First-principles data

MoW<sub>3</sub>Ta<sub>3</sub>LaS<sub>14</sub> (space group P6<sub>3</sub>/m, hexagonal)
functional: r2SCAN+rVV10
enthalpy of formation: -1.22 eV atom⁻¹

SnCdSe<sub>2</sub> (space group Pnma, orthorhombic)
functional: PBEsol
enthalpy of formation: -0.46 eV atom⁻¹

RbW30Mo12Bi4 (space group P4/mmm)
functional: r²SCAN
enthalpy of formation: 0.03 eV atom⁻¹

Be<sub>2</sub>RaAs<sub>2</sub> (space group I4/mmm, tetragonal)
functional: r²SCAN
enthalpy of formation: -0.71 eV atom⁻¹

MnCdO<sub>2</sub> (space group R-3m, rhombohedral)
functional: r2SCAN+U
enthalpy of formation: -1.63 eV atom⁻¹

Os3Sb2S4 (space group P21/c)
functional: r2SCAN+rVV10
enthalpy of formation: -0.20 eV atom⁻¹

NiK<sub>2</sub>P<sub>2</sub> (space group Cmcm, orthorhombic)
functional: r²SCAN
enthalpy of formation: -0.58 eV atom⁻¹

Zr9N10 (space group P63/mmc)
functional: PBEsol
enthalpy of formation: -1.79 eV atom⁻¹

InZn<sub>2</sub>LiO<sub>4</sub> (space group I4/mmm, tetragonal)
functional: r²SCAN
enthalpy of formation: -1.73 eV atom⁻¹

NaSiNS (space group Pca2<sub>1</sub>, orthorhombic)
functional: r²SCAN
enthalpy of formation: -1.24 eV atom⁻¹

Mg<sub>7</sub>GeMo<sub>16</sub>O<sub>56</sub> (space group P1, triclinic)
functional: HSE06
enthalpy of formation: -2.10 eV atom⁻¹

LiH<sub>4</sub>F<sub>5</sub> (space group I4/m, tetragonal)
functional: r2SCAN+rVV10
enthalpy of formation: -1.96 eV atom⁻¹

IrCo<sub>6</sub>CrAs<sub>24</sub> (space group P-1, triclinic)
functional: r²SCAN
enthalpy of formation: -0.28 eV atom⁻¹

BeFe<sub>8</sub>BAs<sub>4</sub> (space group I422, tetragonal)
functional: r²SCAN
enthalpy of formation: -0.10 eV atom⁻¹

Mo<sub>2</sub>Y<sub>5</sub>O<sub>12</sub> (space group C2/m, monoclinic)
functional: r²SCAN
enthalpy of formation: -3.35 eV atom⁻¹

Sm3Ni4Si4I (space group I-4m2)
functional: r²SCAN
enthalpy of formation: -0.90 eV atom⁻¹

Zn<sub>3</sub>BePt<sub>4</sub> (space group P4/mmm, tetragonal)
functional: r²SCAN
enthalpy of formation: -0.67 eV atom⁻¹

Mo<sub>6</sub>Mg<sub>3</sub>Rb<sub>2</sub>O<sub>16</sub> (space group P-3m1, trigonal)
functional: r²SCAN
enthalpy of formation: -2.27 eV atom⁻¹

RbBaZrNbO6 (space group F-43m)
functional: r²SCAN
enthalpy of formation: -3.17 eV atom⁻¹

sodium lanthanum titanate (NaLaTi<sub>2</sub>O<sub>6</sub>) (space group Cmmm, orthorhombic)
functional: r²SCAN
enthalpy of formation: -3.34 eV atom⁻¹

Sr3WO6 (space group Cc)
functional: r²SCAN
enthalpy of formation: -2.99 eV atom⁻¹

Sn<sub>15</sub>MoGe<sub>31</sub>Si<sub>16</sub>N (space group P1, triclinic)
functional: r²SCAN
enthalpy of formation: 0.08 eV atom⁻¹

Ga<sub>2</sub>Ag<sub>3</sub>O<sub>6</sub> (space group C2/m, monoclinic)
functional: r²SCAN
enthalpy of formation: -0.92 eV atom⁻¹

RbSc13Ti6S32 (space group P2/m)
functional: r2SCAN+rVV10
enthalpy of formation: -1.92 eV atom⁻¹

InNaB<sub>2</sub>N<sub>2</sub> (space group P6<sub>3</sub>/mmc, hexagonal)
functional: r²SCAN
enthalpy of formation: -0.96 eV atom⁻¹

FeTaGe (space group F-43m, cubic)
functional: r²SCAN
enthalpy of formation: -0.13 eV atom⁻¹

Zn<sub>2</sub>Rh<sub>3</sub>Fe (space group P-3m1, trigonal)
functional: r²SCAN
enthalpy of formation: -0.40 eV atom⁻¹

NiLa<sub>4</sub>O<sub>8</sub> (space group Cmmm, orthorhombic)
functional: r2SCAN+U
enthalpy of formation: -3.07 eV atom⁻¹

InAg<sub>47</sub>S<sub>24</sub> (space group Amm2, orthorhombic)
functional: r2SCANh
enthalpy of formation: -0.15 eV atom⁻¹

InPt<sub>4</sub> (space group P4/m, tetragonal)
functional: r²SCAN
enthalpy of formation: -0.33 eV atom⁻¹

Y2Mo3N6 (space group P63/mcm)
functional: r2SCANh
enthalpy of formation: -1.15 eV atom⁻¹

SeO2 (space group Pbca)
functional: r2SCAN+rVV10
enthalpy of formation: -0.70 eV atom⁻¹
experiment: SeO2 (P42/mbc): formation enthalpy -53.9 kcal/mol (298 K)